crystal  space group  method  remark  result  measured
PtBr2 (platinous bromide)  P21/c  HSE06  -  computed minimum direct band gap 2.23 eV  -
U3NbSb5  P63/mcm  r2SCAN  the magnetic order is undecided  net spin moment 0.37 Bohr magnetons per atom  -
Mg2C3 (dimagnesium tricarbide)  C2/m  r2SCAN  -  mass per unit volume 2.59 g/cm3; crystal binding energy relative to isolated atoms 5.14 eV/atom  density = 2.58 g/cm³ (β, monoclinic)
Cs6Rb3GdTe6  P1  PBE  -  atomic volume 60.6 Å³ per atom  -
BiAlO3  Cm  vdW-DF3-opt2  -  mass per unit volume 7.91 g/cm3; decomposition energy ΔEd (compound minus competing phases) 30 meV/atom  BiAlO3 (perovskite, R3c): density = 8.201 g/cm³ (from unit-cell volume)
Li5ON  P3m1  r2SCAN  -  net spin moment 0.00 Bohr magnetons per atom  -
NaNbTeO6  R3  r2SCAN  -  atomic volume 12.3 Å³ per atom  -
Li2TiGeO5  Pmn21  r2SCAN  -  mass per unit volume 3.68 g/cm3; decomposition energy ΔEd (compound minus competing phases) 1 meV/atom; crystal binding energy relative to isolated atoms 5.41 eV/atom  -